First-principles data

Pca2_1 HfO2 (111) slab in vacuum (5 cation layers), c as the polar axis, lateral cell dimensions optimized, areas of the unrelaxed slab, no adsorbates
functional: one-shot HSE06 on r2SCAN+rVV10 orbitals and geometries
remark: not checked against measurements; the k-mesh can miss a band edge
E_ea relative to the bulk conduction-band edge (positively polarised face): 0.70 eV
electron affinity (EA) based on the bulk conduction band edge, on the face with negative polarisation charge: 3.10 eV

a free-standing (100) film of 6 cation layers cut from antipolar orthorhombic (Pbca) Hf0.5Zr0.5O2, indexed on a 10.0 × 5.2 × 5.1 Å cell, Hf and Zr in alternate planes, in-plane lattice relaxed, with areas as cut, bare
functional: one-shot HSE06 on r2SCAN+rVV10 orbitals and geometries
remark: not checked against measurements; the k-mesh can miss a band edge
average bulk-based EA of the two surfaces: 3.00 eV

freestanding ZrO2 membrane with (100) faces and 6 cation layers, derived from the monoclinic P21/c polymorph, adsorbate-free (1 × 2) surface unit cell
functional: r2SCAN+rVV10
remark: not checked against measurements; the k-mesh can miss a band edge
average bulk-based EA of the two surfaces: 3.64 eV

a free-standing (101) film of 3 cation layers cut from anatase (I41/amd) TiO2, bare
functional: one-shot HSE06 on r2SCAN+rVV10 orbitals and geometries
remark: not checked against measurements; one-shot gaps come out too wide in this compound; the k-mesh can miss a band edge
average bulk-based EA of the two surfaces: 4.40 eV